Computed values

Formula; Symmetry; Case; Theory; Remark; Result
vacancy-ordered double perovskite Cs2SnCl6; Fm-3m; electrons; HSE06+SOC; -; "absolute Seebeck coefficient S(T = 900 K) at doping level N = 1e+18 cm⁻³ -558 μV/K; absolute Seebeck coefficient S(T = 900 K) at doping level N = 1e+19 cm⁻³ -361 μV/K; absolute Seebeck coefficient S(T = 900 K) at doping level N = 1e+20 cm⁻³ -176 μV/K"
Li2CaHfF8; I-4; electrons as charge carriers; HSE06+SOC; The electrons are so heavy that they may hop rather than move in bands, which the calculation assumes; "absolute Seebeck coefficient S(T = 600 K) at doping level N = 1e+18 cm⁻³ -820 μV/K; absolute Seebeck coefficient S(T = 600 K) at doping level N = 1e+19 cm⁻³ -622 μV/K; absolute Seebeck coefficient S(T = 600 K) at doping level N = 1e+20 cm⁻³ -423 μV/K; absolute Seebeck coefficient S(T = 600 K) at doping level N = 1e+21 cm⁻³ -219 μV/K"